- Fe6Ge2C (space group P4/mmm): r²SCAN mean Bader basin volume V$_{Bader}$ of Fe 10.8 Å3, mean Bader basin volume V$_{Bader}$ of Ge 15.8 Å3, mean Bader basin volume V$_{Bader}$ of C 8.9 Å3
- PdPt$_2$Be$_3$ (space group P-3m1): r²SCAN reflectance at 450 nm 46 %, reflectance at 550 nm 51 %, reflectance at 633 nm 56 %, reflectance at 650 nm 57 %
- Y$_4$ScS$_4$ (space group I4/m): r²SCAN mean Bader basin volume V$_{Bader}$ of Y 18.4 Å3, mean Bader basin volume V$_{Bader}$ of Sc 17.8 Å3, mean Bader basin volume V$_{Bader}$ of S 26.8 Å3
- NdNi2Sb2 (space group I4/mmm): r²SCAN real part of the dielectric constant at a wavelength of 633 nm -0.32, ε$_2$ at 633 nm 16